Calculated properties

Within r2SCAN+rVV10, rhombohedral La₈GeSe₃S₄ (R3̄m) is found to have an elastic constant (C11) of 131 GPa, an elastic constant (C12) of 41.9 GPa, an elastic constant (C13) of 60.6 GPa, an elastic constant (C33) of 113 GPa, an elastic constant (C44) of 64.1 GPa and an elastic constant (C14) of -27.3 GPa. Within r2SCAN, hexagonal NiPt (P6̄m2) is found to have a mean Bader basin volume (Ni) of 10.6 Å³ and a mean Bader basin volume (Pt) of 16.0 Å³. tetragonal CoNi (I4₁/amd) was studied in r2SCAN, where its reflectance (450 nm) equals 65 %, its reflectance (550 nm) equals 64 %, its reflectance (633 nm) equals 64 % and its reflectance (650 nm) equals 65 %. Within r2SCAN+U, triclinic Er₅V₂O₁₂ (P1̄) is found to have a nearest neighbours (V–O) of 1.80 Å and a nearest neighbours (Er–O) of 2.24 Å. Within r2SCAN, rhombohedral SrHfZr₂N₄ (R3m) is found to have a bulk modulus of 208 GPa. tetragonal Sr₂Zn₃In₄Ga (P4̄m2) was studied in r2SCAN, where its states at the Fermi level equals 0.32 per eV per atom. Within r2SCAN, monoclinic Rb₄RuO₄ (C2/m) is found to have an electrons per atom (filled shells, Rb 4p) of 5.9, a band centre from the valence band top (filled shells, Rb 4p) of -11.18 eV, an electrons per atom (filled shells, Ru 4d) of 6.0, a band centre from the valence band top (filled shells, Ru 4d) of -3.16 eV, an electrons per atom (filled shells, O 2p) of 5.1 and a band centre from the valence band top (filled shells, O 2p) of -2.56 eV. orthorhombic Ca₂RuGa₂ (Immm) was studied in r2SCAN, where its formation energy equals -0.41 eV/atom.